Simulation summary

compound  symmetry  system  functional  mean atomic volume [Å^3/atom]
Mo2IrCu  Pmm2  at 2 GPa  DFT (LDA)  13.7
Cl$_3$Si  No. 12  -  rev-vdW-DF2  28.4